| compound | symmetry | system | theory | valence band maximum below the vacuum level [eV] |
|---|---|---|---|---|
| Ba₃OSb₃Ta | #62 | (001) facet | r2SCAN+rVV10 | 3.56 |